According to DFT (r2SCAN), gallium interstitial migration in C-type scandium sesquioxide (path: the lowest for long-range travel, charge +3) (remark: not checked against measurements) has a lowest eigenvalue of the saddle-point elastic dipole tensor relative to the orientation-averaged ground state (positive for lattice expansion) of -1.2 eV, an intermediate principal component of the activation elastic dipole, saddle point minus orientation-averaged ground state (positive if it expands the crystal) of 10.0 eV and a largest eigenvalue of ΔP$_{ij}$ = P$_{ij}$(saddle) − ⟨P$_{ij}$(ground state)⟩ averaged over orientations (positive for lattice expansion) of 13.2 eV.
At the DFT (PBEsol) level, silicon interstitial migration in c-boron nitride (path: the lowest for long-range travel, charge +2) (remark: a rival form or path lies close; not checked against measurements) shows a lowest eigenvalue of the saddle-point elastic dipole tensor relative to the orientation-averaged ground state (positive for lattice expansion) of -16.2 eV, an intermediate principal component of the activation elastic dipole, saddle point minus orientation-averaged ground state (positive if it expands the crystal) of -12.0 eV and a largest eigenvalue of ΔP$_{ij}$ = P$_{ij}$(saddle) − ⟨P$_{ij}$(ground state)⟩ averaged over orientations (positive for lattice expansion) of 16.9 eV.
According to DFT (r2SCAN), yttrium-vacancy-assisted migration of yttrium-site beryllium in cubic yttrium sesquioxide (path: the lowest for long-range travel, charge -4) (remark: the pair may not be bound; a rival form or path lies close; not checked against measurements) has a lowest eigenvalue of the saddle-point elastic dipole tensor relative to the orientation-averaged ground state (positive for lattice expansion) of -4.4 eV, an intermediate principal component of the activation elastic dipole, saddle point minus orientation-averaged ground state (positive if it expands the crystal) of 1.1 eV and a largest eigenvalue of ΔP$_{ij}$ = P$_{ij}$(saddle) − ⟨P$_{ij}$(ground state)⟩ averaged over orientations (positive for lattice expansion) of 10.3 eV.
According to DFT (r2SCAN), calcium-vacancy-assisted migration of calcium-site sodium in calcium difluoride (CaF$_2$) (space group Fm-3m) (path: the lowest for long-range travel, charge -3) (remark: the pair may not be bound; not checked against measurements) has a lowest eigenvalue of the saddle-point elastic dipole tensor relative to the orientation-averaged ground state (positive for lattice expansion) of -1.8 eV, an intermediate principal component of the activation elastic dipole, saddle point minus orientation-averaged ground state (positive if it expands the crystal) of 7.0 eV and a largest eigenvalue of ΔP$_{ij}$ = P$_{ij}$(saddle) − ⟨P$_{ij}$(ground state)⟩ averaged over orientations (positive for lattice expansion) of 11.7 eV.
At the DFT (r2SCAN) level, Cr migration by the interstitial mechanism in anatase TiO2 (space group I41/amd) (path: the lowest for long-range travel, charge +3) (remark: a rival form or path lies close; the supercell may bias an open shell's anisotropy; not checked against measurements) shows a lowest eigenvalue of the saddle-point elastic dipole tensor relative to the orientation-averaged ground state (positive for lattice expansion) of -9.4 eV, an intermediate principal component of the activation elastic dipole, saddle point minus orientation-averaged ground state (positive if it expands the crystal) of -1.4 eV and a largest eigenvalue of ΔP$_{ij}$ = P$_{ij}$(saddle) − ⟨P$_{ij}$(ground state)⟩ averaged over orientations (positive for lattice expansion) of 4.8 eV.
According to RPBE, In migration by the vacancy mechanism in rock-salt ZrN (space group Fm-3m) (path: the lowest for long-range travel, on Zr's site, paired with a vacancy of Zr) (remark: a rival form or path lies close; not checked against measurements) has a lowest eigenvalue of the saddle-point elastic dipole tensor relative to the orientation-averaged ground state (positive for lattice expansion) of 5.5 eV, an intermediate principal component of the activation elastic dipole, saddle point minus orientation-averaged ground state (positive if it expands the crystal) of 9.6 eV and a largest eigenvalue of ΔP$_{ij}$ = P$_{ij}$(saddle) − ⟨P$_{ij}$(ground state)⟩ averaged over orientations (positive for lattice expansion) of 24.5 eV.
At the hybrid DFT (HSE06) level, titanium interstitial migration in rutile germanium(IV) oxide (space group P4$_2$/mnm) (path: the lowest for long-range travel along one line, charge +2) (remark: not checked against measurements) shows a lowest eigenvalue of the saddle-point elastic dipole tensor relative to the orientation-averaged ground state (positive for lattice expansion) of -23.1 eV, an intermediate principal component of the activation elastic dipole, saddle point minus orientation-averaged ground state (positive if it expands the crystal) of -15.1 eV and a largest eigenvalue of ΔP$_{ij}$ = P$_{ij}$(saddle) − ⟨P$_{ij}$(ground state)⟩ averaged over orientations (positive for lattice expansion) of 4.9 eV.
According to DFT (r2SCAN), Ca migration by the interstitial mechanism in ZrSiO4 (space group I41/amd) (path: the lowest for long-range travel along one line, charge +2) (remark: not checked against measurements) has a lowest eigenvalue of the saddle-point elastic dipole tensor relative to the orientation-averaged ground state (positive for lattice expansion) of -2.9 eV, an intermediate principal component of the activation elastic dipole, saddle point minus orientation-averaged ground state (positive if it expands the crystal) of -1.2 eV and a largest eigenvalue of ΔP$_{ij}$ = P$_{ij}$(saddle) − ⟨P$_{ij}$(ground state)⟩ averaged over orientations (positive for lattice expansion) of 1.3 eV.
According to DFT (r2SCAN), platinum interstitial migration in cubic boron monoarsenide (path: the lowest for long-range travel, charge 0) (remark: not checked against measurements) has a lowest eigenvalue of the saddle-point elastic dipole tensor relative to the orientation-averaged ground state (positive for lattice expansion) of -7.3 eV, an intermediate principal component of the activation elastic dipole, saddle point minus orientation-averaged ground state (positive if it expands the crystal) of 10.4 eV and a largest eigenvalue of ΔP$_{ij}$ = P$_{ij}$(saddle) − ⟨P$_{ij}$(ground state)⟩ averaged over orientations (positive for lattice expansion) of 13.5 eV.
At the hybrid DFT (HSE06) level, gold interstitial migration in sinoite (disilicon dinitride oxide) (path: the lowest for long-range travel along one line, charge +1) (remark: not checked against measurements) shows a lowest eigenvalue of the saddle-point elastic dipole tensor relative to the orientation-averaged ground state (positive for lattice expansion) of 0.8 eV, an intermediate principal component of the activation elastic dipole, saddle point minus orientation-averaged ground state (positive if it expands the crystal) of 3.3 eV and a largest eigenvalue of ΔP$_{ij}$ = P$_{ij}$(saddle) − ⟨P$_{ij}$(ground state)⟩ averaged over orientations (positive for lattice expansion) of 8.8 eV.
At the DFT (r2SCAN) level, gallium interstitial migration in indium monophosphide (InP) (path: the lowest for long-range travel, charge +1) (remark: this method missed its lab check) shows a lowest eigenvalue of the saddle-point elastic dipole tensor relative to the orientation-averaged ground state (positive for lattice expansion) of -5.4 eV, an intermediate principal component of the activation elastic dipole, saddle point minus orientation-averaged ground state (positive if it expands the crystal) of 4.5 eV and a largest eigenvalue of ΔP$_{ij}$ = P$_{ij}$(saddle) − ⟨P$_{ij}$(ground state)⟩ averaged over orientations (positive for lattice expansion) of 4.5 eV.
At the DFT (PBEsol) level, nitrogen interstitial migration in cassiterite (tin(IV) oxide) (path: the lowest for long-range travel along one line, charge +1) (remark: a change of spin could lower the barrier; a rival form or path lies close; the supercell may bias an open shell's anisotropy; not checked against measurements) shows a lowest eigenvalue of the saddle-point elastic dipole tensor relative to the orientation-averaged ground state (positive for lattice expansion) of -7.7 eV, an intermediate principal component of the activation elastic dipole, saddle point minus orientation-averaged ground state (positive if it expands the crystal) of -6.9 eV and a largest eigenvalue of ΔP$_{ij}$ = P$_{ij}$(saddle) − ⟨P$_{ij}$(ground state)⟩ averaged over orientations (positive for lattice expansion) of 0.5 eV.
According to DFT (PBEsol), carbon interstitial migration in hafnon (hafnium(IV) silicate) (path: the lowest for long-range travel along one line, charge +4) (remark: a rival form or path lies close; not checked against measurements) has a lowest eigenvalue of the saddle-point elastic dipole tensor relative to the orientation-averaged ground state (positive for lattice expansion) of -11.5 eV, an intermediate principal component of the activation elastic dipole, saddle point minus orientation-averaged ground state (positive if it expands the crystal) of 4.7 eV and a largest eigenvalue of ΔP$_{ij}$ = P$_{ij}$(saddle) − ⟨P$_{ij}$(ground state)⟩ averaged over orientations (positive for lattice expansion) of 9.1 eV.
At the DFT (PBEsol) level, aluminum-vacancy-assisted migration of aluminum-site iron in theta-aluminum(III) oxide (path: the lowest for long-range travel along one line, charge -3) (remark: a rival form or path lies close; the supercell may bias an open shell's anisotropy; not checked against measurements) shows a lowest eigenvalue of the saddle-point elastic dipole tensor relative to the orientation-averaged ground state (positive for lattice expansion) of -13.0 eV, an intermediate principal component of the activation elastic dipole, saddle point minus orientation-averaged ground state (positive if it expands the crystal) of -1.2 eV and a largest eigenvalue of ΔP$_{ij}$ = P$_{ij}$(saddle) − ⟨P$_{ij}$(ground state)⟩ averaged over orientations (positive for lattice expansion) of 1.8 eV.
According to DFT (r2SCAN), titanium interstitial migration in gallium monophosphide (GaP) (path: the lowest for long-range travel, charge +1) (remark: not checked against measurements) has a lowest eigenvalue of the saddle-point elastic dipole tensor relative to the orientation-averaged ground state (positive for lattice expansion) of 1.9 eV, an intermediate principal component of the activation elastic dipole, saddle point minus orientation-averaged ground state (positive if it expands the crystal) of 6.1 eV and a largest eigenvalue of ΔP$_{ij}$ = P$_{ij}$(saddle) − ⟨P$_{ij}$(ground state)⟩ averaged over orientations (positive for lattice expansion) of 8.8 eV.
At the DFT (r2SCAN) level, niobium-vacancy-assisted migration of niobium-site magnesium in columbium (Nb) (path: the lowest for long-range travel) (remark: a rival form or path lies close; the same calculation in PBEsol missed its lab check) shows a lowest eigenvalue of the saddle-point elastic dipole tensor relative to the orientation-averaged ground state (positive for lattice expansion) of -5.2 eV, an intermediate principal component of the activation elastic dipole, saddle point minus orientation-averaged ground state (positive if it expands the crystal) of 1.1 eV and a largest eigenvalue of ΔP$_{ij}$ = P$_{ij}$(saddle) − ⟨P$_{ij}$(ground state)⟩ averaged over orientations (positive for lattice expansion) of 2.4 eV.
According to hybrid DFT (HSE06), beryllium interstitial migration in magnesium monoxide (MgO) (path: the lowest for long-range travel, charge +2) (remark: not checked against measurements) has a lowest eigenvalue of the saddle-point elastic dipole tensor relative to the orientation-averaged ground state (positive for lattice expansion) of -6.2 eV, an intermediate principal component of the activation elastic dipole, saddle point minus orientation-averaged ground state (positive if it expands the crystal) of 3.9 eV and a largest eigenvalue of ΔP$_{ij}$ = P$_{ij}$(saddle) − ⟨P$_{ij}$(ground state)⟩ averaged over orientations (positive for lattice expansion) of 17.9 eV.
At the DFT (PBEsol) level, cobalt-vacancy-assisted migration of cobalt-site tungsten in hcp cobalt metal (space group P6$_3$/mmc) (path: the lowest for long-range travel) (remark: the same calculation in RPBE missed its lab check) shows a lowest eigenvalue of the saddle-point elastic dipole tensor relative to the orientation-averaged ground state (positive for lattice expansion) of -3.0 eV, an intermediate principal component of the activation elastic dipole, saddle point minus orientation-averaged ground state (positive if it expands the crystal) of 2.2 eV and a largest eigenvalue of ΔP$_{ij}$ = P$_{ij}$(saddle) − ⟨P$_{ij}$(ground state)⟩ averaged over orientations (positive for lattice expansion) of 6.0 eV.
At the DFT (PBEsol) level, Nb migration by the vacancy mechanism in Au (space group Fm-3m) (path: the lowest for long-range travel, on Au's site, paired with a vacancy of Au) (remark: this method missed its lab check) shows a lowest eigenvalue of the saddle-point elastic dipole tensor relative to the orientation-averaged ground state (positive for lattice expansion) of 0.6 eV, an intermediate principal component of the activation elastic dipole, saddle point minus orientation-averaged ground state (positive if it expands the crystal) of 1.0 eV and a largest eigenvalue of ΔP$_{ij}$ = P$_{ij}$(saddle) − ⟨P$_{ij}$(ground state)⟩ averaged over orientations (positive for lattice expansion) of 7.7 eV.